Calculated properties

## Sc4PdNi2Zn (R-3m), Ti substituting for Sc (next to 4 Ni, 1 Pd and 3 Zn), 1 in 16
r2SCAN+rVV10 results
remark: doubtful: it includes the strain energy of another functional's geometry
substitution energy: 0.42 eV

## Rh2Au3Zn4 (P-3m1), (11-20) surface, 8.6 Å film
PBEsol results
surface energy: 1.44 J/m²

## tetragonal TaSiGe$_2$ (P-4m2, #115)
HSE12s results
density of states within about 0.4 eV of the Fermi level: 0.593 states/eV per atom

## (110) tetragonal LaYGa$_2$ surface (P4/mmm, #123), d$_{slab}$ = 10.2 Å
optPBE-vdW results
density of states within about 0.2 eV of the Fermi level: 0.783 states/eV per atom

## monoclinic YCrO$_4$F (C2/m, #12), neutral vacant O site (site 1 of 3), 28 atoms per supercell, pure elements as reference
HSE06 results
formation energy: 2.39 eV

## monoclinic CdZn$_4$Te$_5$ (Cm, #8), neutral native Te interstitial, simulation box of 30 atoms
GW (G0W0 from PBEsol) results
computed widest gap near the Fermi level: 1.452 eV
computed gap between filled and empty levels: 1.452 eV

## hexagonal Hf$_4$AuZnC$_2$ (P-6m2, #187), neutral vacant Zn site, 32 atoms per supercell, pure elements as reference
r²SCAN results
formation energy: 1.88 eV

## (110) tetragonal SrHN surface (I4mm, #107), d$_{slab}$ = 15.9 Å
HSE06 results
computed band gap: 1.90 eV

## monoclinic Na$_2$NiPbO$_4$ (P2/m, #10)
mTASK results
largest spin moment on one atom: 1.731 μB

## MgLaCu2Ga2 (P-3m1), (11-20) surface, 8.5 Å film
LDA results
work function: 4.00 eV

## MnGaGe (I4/mmm), (001) surface, 5.7 Å film
HSE06 results
density of states within about 0.2 eV of the Fermi level: 0.263 states/eV per atom
spin polarisation near the Fermi level: 44.80 %
largest spin moment on one atom: 3.746 μB

## Mo2SSeTe2 (C2/m), atomically thin sheet, number of layers: 1
mBEEF results
remark: doubtful
ionization potential: 6.13 eV

## PtOF2 (Pca21), sheet, 1 layer
rVV10 results
ionization potential: 9.17 eV

## (100) orthorhombic Mn$_4$GaAl surface (Cmmm, #65), d$_{slab}$ = 7.8 Å
HSE06 results
remark: doubtful
spin polarisation near the Fermi level: -6.35 %

## (111) cubic Mg$_8$SiSn$_3$ surface (Pm-3m, #221), d$_{slab}$ = 3.8 Å
HSE06 results
surface energy: 0.58 J/m²

## Ag$_2$PdF$_4$, slab cut parallel to the (010) plane, ~9 Å thick, indexed on the ordered crystal's axes
HSE06 results
electron affinity: 4.05 eV

## monoclinic Au$_3$Ag$_7$In$_2$ (P2/m, #10), Sn replacing In, 1 in every 4 substituted
PBEsol results
substitution energy: 0.00 eV

## tetragonal RbNa$_2$NiO$_2$ (I4/mmm, #139)
r2SCAN+rVV10 results
net magnetic moment: 0.17 μB per atom

## cubic Fe$_7$Rh (Im-3m, #229), Ru replacing Rh, 1 in every 4 substituted
PBEsol results
lattice constant a: 5.692 Å
mean distance from the doped site to its 8 nearest neighbours: 2.455 Å
change in volume per atom: -0.372 %

## hexagonal Ca$_5$Pb$_3$ (P6$_3$/mcm, #193)
HSE06 results
computed band gap: 0.00 eV

## karrooite (magnesium dititanate) (Cmcm, #63), Si replacing O (next to 2 Mg and 2 Ti), 1 in every 30 substituted
PBEsol results
substitution energy: 10.34 eV

## Co3PdNi3 (I4mm)
MACE-MPA-0 (machine-learned potential) results
remark: without LO-TO splitting
highest zone-center phonon frequency: 246 cm⁻¹

## Ga2SeS (R3m), sheet, 3 layers
r²SCAN results
computed band gap: 1.89 eV

## Mn$_2$NiO$_8$, Tc replacing Mn in a sheet, 1 in every 6 substituted
GAM results
net spin moment of the cell: 6 μB
largest spin moment on one atom: 1.398 μB